We ran dielectric-dependent range-separated hybrid r2SCAN on V_Se in free-standing monolayer 1T-ZrSe2 and found that its most stable charge with Fermi level in mid gap is 2 e, its highest stable charge is 2 e and its lowest stable charge is 0.00 e.
We ran r2SCAN+rVV10 on a substrate-free film of 6 cation layers cut parallel to (10-10) from a wurtzite-type GaN crystal (P63mc) (2×1 slab model with a 33 Å² cross section, 2 NH3 added to each of its two faces) (remark: not checked against measurements) and found that its mean bond length of N bound to 4 cations (at the surface) is 1.95 Å, its mean Bader charge of N bound to 4 cations (at the surface) is -1.63 e, its mean bond length of NH bound to 3 cations (at the surface) is 1.95 Å, its mean Bader charge of NH bound to 3 cations (at the surface) is -1.08 e, its mean bond length of NH2 bound to 1 cation (at the surface) is 1.89 Å and its mean Bader charge of NH2 bound to 1 cation (at the surface) is -0.58 e.
When the reaction AlH(CH3)F* → AlHF* + CH3* on Al-terminated γ-TiAl(110) is calculated with harmonic transition-state theory on rev-vdW-DF2 (remark: this method missed its lab check on barriers), the log10 of the forward rate constant in s⁻¹ (200 °C) is 4.3, the log10 of the forward rate constant in s⁻¹ (300 °C) is 5.9, the log10 of the forward rate constant in s⁻¹ (400 °C) is 6.9, the log10 of the backward rate constant in s⁻¹ (300 °C, per site at unit coverages) is 9.7 and the log10 of the reaction probability per collision from the gas (300 °C) is 0.0.
When Al_Mo in MoSi2(110) (tetragonal, Mo/Si termination, site depth 2.3 Å) is calculated with rev-vdW-DF2, the height of Al above the clean surface's top atoms is -1.94 Å, the displacement of Al from the lattice site is 0.37 Å, the distance from Al to the nearest Si is 2.68 Å, the distance from Al to the nearest Mo is 2.84 Å, the Bader charge of Al is 1.70 e and the largest displacement of a host atom is 0.41 Å.
We ran r2SCAN-D4//ωB97X-D3(BJ) on the gas-phase ion-pair formation e⁻ + ReO(OMe) → Re(OMe)⁺ + O⁻ + e⁻ (remark: not checked against measurements) and found that its thermochemical threshold energy at 0 K is 12.93 eV.
When [HfF4(OH)2]2- in aqueous media (octahedrally coordinated, singlet spin state) is calculated with ωB97M-V/SMD//B3LYP-D4 with no outer waters, the Wiberg bond order from Hf to F is 0.56 and the Wiberg bond order from Hf to hydroxide is 0.69.
We ran DLPNO-CCSD(T)/CBS//B3LYP-D4 plus ωB97M-V/SMD solvation on the cleavage of the Si–F bond in the Si(SiH3)3–F cluster model of halogen-etched silicon by OH⁻ in aqueous solution (no further explicit waters, etchant at 1 mol/L, associative path) (remark: this method missed its lab check; no saddle was found, so a constrained structure stands in for it; with so few waters the separated reactants lie too high, so the etchant seems too reactive) and found that its Gibbs energy of the first transition state relative to the separated reactants (Si-O forms, 25 °C) is 22.7 kJ/mol.
We ran RPBE//r2SCAN+rVV10 on the reaction SiH2CH3* → SiH2* + CH3* (decomposition of an adsorbed fragment; the group's CH3 moves to a surface Si atom that is three or more bonds from its site, and its Si atom bonds to a surface Ge atom that is two bonds from its site) at the two atoms of one dimer (Si-SiH2CH3 and Si-H) on otherwise uncovered Si0.5Ge0.5(001)-2×1, commensurate with the silicon lattice at −2.0% strain (2.36 nm² simulation cell) (remark: not checked against measurements; one random arrangement of the alloy) and found that its reaction energy (to the product, at the best site found) is -0.24 eV.
We ran HSE06 on an Au_{Hf} center in HfZrO4 (Cmmm, no. 65) and found that its zero phonon line (hole capture at charge -2) is 2.77 eV, its relaxation energy (hole capture at charge -2) is 1.31 eV, its mean phonon energy (hole capture at charge -2) is 68 meV, its lower bound on the Huang Rhys factor (hole capture at charge -2) is 19.2, its classical barrier to nonradiative capture (hole capture at charge -2) is 0.41 eV and its emission peak if radiative (hole capture at charge -2) is 1.46 eV.
We ran transition-state theory on optB88-vdW//r2SCAN+rVV10 on (1,3-cyclohexadiene)(p-cymene)ruthenium adsorbed on a full inhibitor layer of acetic acid (bound by AcOH + OH* → C2H3O2* + H2O; 0.7 per nm²) on methylated a-SiO2 representing SiOCH, with surface densities of 2.8 nm⁻² for Si-CH3 and 1.4 nm⁻² for OH (1.45 nm² surface unit cell, gas-phase pressure of 10 Pa) (remark: not checked against measurements; one patch of a glass that a learned potential made; the slab may have a lower form; with estimated vibrations) and found that its log10 of the equilibrium fractional coverage by the intact molecule, ignoring reactions (250 °C) is -5.7.
When an O atom (bonded to 3 In and 1 Ga; 3.84 Å from the defect) at interstitial H (charge +1; as a hydroxyl; nearest metals In at 2.6 Å, In at 2.7 Å, Ga at 2.8 Å, In at 2.8 Å and Ga at 2.9 Å) in amorphous In-Ga oxide (In:Ga = 1:1) is calculated with r2SCAN (remark: such values missed their lab check; a learned potential made the glass), the quadrupole coupling C_Q of ¹⁷O is 2.41 MHz and the field-gradient asymmetry η is 0.14.
We ran HSE06 ΔSCF on r2SCAN geometries on a Ga atom (neighbours O at 1.85, 1.85 and 1.86 Å; H at 1.59 Å; nearest metal Ga at 3.22 Å; 1.59 Å from the defect) at an O vacancy holding one H (charge +1; as H on metal; the missing O was bonded to 2 In, 1 Ga and 1 Zn; nearest metals Ga at 1.9 Å, In at 2.4 Å, In at 2.5 Å, Zn at 2.6 Å and In at 3.4 Å) in amorphous oxide with a metal composition of In:Ga:Zn = 3:1:1 (remark: not checked against measurements; a learned potential made the glass; without the cell's charged background, about 0.2 eV higher per unit of positive charge) and found that its core-level Ga 2p binding-energy shift (relative to its element's mean in the defect-free film) is 0.01 eV.
When the gas-phase abstraction pathway from IrF6 + H to IrF5 + HF is calculated with transition-state theory with Eckart tunneling on PBE0-D3(BJ)//ωB97X-D3(BJ) (remark: not checked against measurements; spin-contaminated; part of the path wasn't followed, so the barrier may be higher; strong spin-orbit coupling is left out), the log10 of the rate constant in cm³ molecule⁻¹ s⁻¹ (100 °C, high-pressure limit) is -9.2, the log10 of the rate constant in cm³ molecule⁻¹ s⁻¹ (200 °C, high-pressure limit) is -9.3, the log10 of the rate constant in cm³ molecule⁻¹ s⁻¹ (300 °C, high-pressure limit) is -9.4 and the log10 of the rate constant in cm³ molecule⁻¹ s⁻¹ (400 °C, high-pressure limit) is -9.4.
We ran r2SCAN+rVV10 on the reaction Hf(NMe2)4 → C8H23HfN4* + H* (by C-H scission; Hf(NMe2)4 = tetrakis(dimethylamido)hafnium) at a full inhibitor layer of pyrrole (bound by pyrrole → C4H4N* + ½ H2; 4.7 per nm²) on W (110), bare (1.48 nm² periodic slab model) (remark: an unconfirmed saddle) and found that its Bader charge of the reacting W atom at the transition state is 0.48 e, its Bader charge of the reacting C atom at the transition state is 0.45 e and its Bader charge of the reacting H atom at the transition state is -0.24 e.
When the gas-phase reaction IrCp(CO)(OH2) → IrCp(OH2) + CO is calculated with a collision-limit estimate on ωB97M(2)//PBE0-D3(BJ) (remark: not checked against measurements), the log10 of an upper bound on the high-pressure rate constant in s⁻¹ (200 °C) is -12.5, the log10 of an upper bound on the high-pressure rate constant in s⁻¹ (300 °C) is -7.0 and the log10 of an upper bound on the high-pressure rate constant in s⁻¹ (400 °C) is -3.2.
We ran rev-vdW-DF2//r2SCAN+rVV10 on initially clean rutile TiO2(110) with 3.5 O atoms per nm² each replaced by 2 Cl atoms (in-plane supercell area: 1.15 nm2) (remark: sensitive to the slab's thickness) and found that its shift of the vacuum level from the unmodified surface (against the potential deep in the slab) is 0.96 eV.